| Crystal | System | Method | Remark | Result |
|---|---|---|---|---|
| amorphous Ga-Zn mixed oxide with a molar Ga-to-Zn ratio of 1:2 | Zn atom (bonded to 4 O at 1.84 to 2.01 Å), quenched structure 7, no defects | r²SCAN with semicore states | such values missed their lab check; a learned potential made the glass | ⁶⁷Zn quadrupole coupling constant (C_Q) 21.3 MHz |
| amorphous Ga-Zn oxide (Ga:Zn = 1:5) | Zn atom (bonded to 4 O at 1.93 to 2.15 Å), defect-free, quenched sample 4 | LAK on r²SCAN geometries | such values missed their lab check; a learned potential made the glass | ⁶⁷Zn quadrupole coupling constant (C_Q) -20.9 MHz |
| amorphous Ga-Zn oxide (Ga:Zn = 1:1) | Zn atom (bonded to 4 O; 3.64 Å from the defect) at interstitial H (charge -1; as H on metal; nearest metals Zn at 1.7 Å, Zn at 1.8 Å, Zn at 2.3 Å, Zn at 2.4 Å and Zn at 2.7 Å) | LAK on r²SCAN geometries | such values missed their lab check; a learned potential made the glass; usually not the lowest form at this charge; includes a lasting rearrangement of the glass | ⁶⁷Zn quadrupole coupling constant (C_Q) 11.8 MHz |
| amorphous In-Zn mixed oxide with a molar In-to-Zn ratio of 1:3 | Zn atom (bonded to 4 O; 3.76 Å from the defect) at an O vacancy (charge +2; the missing O was bonded to 4 Zn; nearest metals Zn at 1.9 Å, Zn at 2.1 Å, Zn at 2.4 Å, Zn at 2.9 Å and Zn at 2.9 Å) | r2SCAN meta-GGA | such values missed their lab check; a learned potential made the glass | ⁶⁷Zn quadrupole coupling constant (C_Q) -12.2 MHz; asymmetry parameter of the nuclear quadrupole interaction 0.21 |
| amorphous In-Zn mixed oxide with a molar In-to-Zn ratio of 1:2 | Zn atom (bonded to 4 O; 3.08 Å from the defect) at an O vacancy (charge +2; the missing O was bonded to 2 In and 2 Zn; nearest metals Zn at 2.2 Å, Zn at 2.7 Å, In at 2.8 Å, In at 3.0 Å and Zn at 3.1 Å) | HSE06 on r²SCAN geometries | such values missed their lab check; a learned potential made the glass | ⁶⁷Zn quadrupole coupling constant (C_Q) -18.1 MHz |
| amorphous In-Zn mixed oxide with a molar In-to-Zn ratio of 1:5 | Zn atom (bonded to 4 O at 1.94 to 2.03 Å) (the 2nd highest in coupling of 3 such), quenched structure 6, no defects | LAK on r²SCAN geometries | such values missed their lab check; a learned potential made the glass | ⁶⁷Zn quadrupole coupling constant (C_Q) 14.1 MHz |
| amorphous In-Ga-Zn-O (In:Ga:Zn = 1:3:6) | Zn atom (bonded to 5 O at 2.04 to 2.25 Å), quenched structure 6, no defects | LAK on r²SCAN geometries | such values missed their lab check; a learned potential made the glass | ⁶⁷Zn quadrupole coupling constant (C_Q) 29.1 MHz |
| amorphous In-Zn mixed oxide with a molar In-to-Zn ratio of 1:1 | Zn atom (bonded to 4 O; 3.41 Å from the defect) at an O vacancy (charge 0; the missing O was bonded to 1 In and 2 Zn; nearest metals Zn at 1.4 Å, Zn at 1.7 Å, In at 1.9 Å, Zn at 3.4 Å and Zn at 3.5 Å) | HSE06 on r²SCAN geometries | such values missed their lab check; a learned potential made the glass | ⁶⁷Zn quadrupole coupling constant (C_Q) 24.9 MHz |